[DFT-r2SCAN] Ti4RhPd in No. 123: density = 7.124 g/cm³, mean distance to the nearest neighbour = 2.706 Å, lattice constant a = 3.064 Å, lattice constant c = 9.953 Å, mean distance from the Pd site to its 12 nearest neighbours = 2.841 Å
[DFT-r2SCAN] BaSrAg2Sb2 in No. 164: density = 6.279 g/cm³, mean distance to the nearest neighbour = 3.040 Å, lattice constant a = 4.821 Å, lattice constant c = 8.990 Å, mean distance from the Sb site to its 3 nearest neighbours = 2.785 Å
[DFT-r2SCAN] Mn3Mo in No. 71 (remark: doubtful): density = 7.531 g/cm³, mean distance to the nearest neighbour = 2.599 Å, lattice constant a = 3.217 Å, lattice constant b = 4.190 Å, lattice constant c = 8.531 Å, mean distance from the Mn site to its first shell of neighbours = 2.779 Å
[DFT-r2SCAN] ZnZrN2 in I-42d: density = 5.608 g/cm³, mean distance to the nearest neighbour = 2.070 Å, lattice constant a = 4.713 Å, lattice constant c = 9.846 Å, mean distance from the Zr site to its 4 nearest neighbours = 2.073 Å
[DFT-r2SCAN] Sr7CaAs4 in C2/m: density = 4.096 g/cm³, mean distance to the nearest neighbour = 3.182 Å, lattice constant a = 6.793 Å, lattice constant b = 16.76 Å, lattice constant c = 6.787 Å, β of the conventional cell = 90.06 °
[DFT-r2SCAN] Pd3CuAg2O6 in No. 10: density = 7.431 g/cm³, mean distance to the nearest neighbour = 1.996 Å, lattice constant a = 4.380 Å, lattice constant b = 5.324 Å, lattice constant c = 6.851 Å, β of the conventional cell = 103.8 °
[DFT-r2SCAN] Pb2CGe in No. 115: density = 8.318 g/cm³, mean distance to the nearest neighbour = 2.494 Å, lattice constant a = 4.089 Å, lattice constant c = 11.92 Å, mean distance from the Pb site to its first shell of neighbours = 2.482 Å
[DFT-PBEsol] BaLiN in No. 107: density = 4.695 g/cm³, mean distance to the nearest neighbour = 2.095 Å, lattice constant a = 3.997 Å, lattice constant c = 7.009 Å, mean distance from the Li site to its first shell of neighbours = 1.859 Å
[DFT-r2SCAN] Ta3Co2Rh3 in No. 65: density = 14.01 g/cm³, mean distance to the nearest neighbour = 2.632 Å, lattice constant a = 7.377 Å, lattice constant b = 7.969 Å, lattice constant c = 3.909 Å, mean distance from Rh to its 12 nearest neighbours = 2.727 Å
[DFT-r2SCAN] AlNbO4 in Pnc2: density = 5.044 g/cm³, mean distance to the nearest neighbour = 1.882 Å, lattice constant a = 4.820 Å, lattice constant b = 4.601 Å, lattice constant c = 5.459 Å, mean distance from the Al site to its 6 nearest neighbours = 1.931 Å
[r2SCAN+D3(BJ)] InSnTe3 in No. 162: density = 5.929 g/cm³, mean distance to the nearest neighbour = 2.804 Å, lattice constant a = 7.330 Å, lattice constant c = 7.420 Å, mean distance from the Te site to its 3 nearest neighbours = 2.935 Å
[DFT-r2SCAN] LaInS3 in No. 62: density = 4.922 g/cm³, mean distance to the nearest neighbour = 2.648 Å, lattice constant a = 7.353 Å, lattice constant b = 9.641 Å, lattice constant c = 6.661 Å, mean distance from La to its 6 nearest neighbours = 2.959 Å [experimental value: LaInS3 (orthorhombic, Pbam): density 4.58 g/cm³ (X-ray density)]